wurtzite zinc oxide, platinum in an interstitial position (Pt_{i})
functional: r2SCAN
Bader charge of the Pt atom in charge state +1: 0.25 e
Bader charge of the Pt atom in charge state 0: -0.12 e

theta-alumina, hydrogen–hydrogen defect pair (H_{i}–H_{i}), charge +1, spin 1/2, about C1 symmetry, nucleus: Al with 6 O at 1.85 to 2.01 Å, 3.99 Å from the atom with the most spin
functional: HSE06
remark: this charge is never the stable one; the isotropic part lacks core polarization
isotropic ²⁷Al HFCC: 17.5 MHz
²⁷Al dipolar hyperfine coupling b (A∥ = a_iso + 2b): 1.38 MHz

Rh(CH2CHCH2)(CO)2* + O* → Rh(CH2CHCH2)(CO)* + CO2* over Rh(211) at an O precoverage of 7.5 per nm², 1.07 nm² cell
functional: harmonic transition-state theory on RPBE//rev-vdW-DF2
remark: the layer rearranges into a higher form than its reference, and a lower one may exist; the barrier may be too low, as DFT didn't follow the whole path; DFT didn't follow the whole path; may be too fast, as any rise to the separated fragments isn't counted
200 °C forward rate constant per site at unit coverages, log10(k/s⁻¹): -1.0
300 °C forward rate constant per site at unit coverages, log10(k/s⁻¹): 1.5
400 °C forward rate constant per site at unit coverages, log10(k/s⁻¹): 3.2

amorphous mixed oxide of indium, gallium and zinc in the atomic proportions 3:1:2, In atom (bonded to 6 O; 2.61 Å from the defect) at interstitial H (charge -1; as a hydroxyl; nearest metals Ga at 2.4 Å, Ga at 2.5 Å, In at 2.6 Å, In at 2.7 Å and Zn at 3.2 Å)
functional: r2SCAN
remark: such values missed their lab check, which had only other elements; a learned potential made the glass; it may ionize in a larger cell; metals trap two of the electrons, and in HSE06 such forms are almost never as stable as charge +1
¹¹⁵In C_Q: -221 MHz
quadrupolar asymmetry: 0.72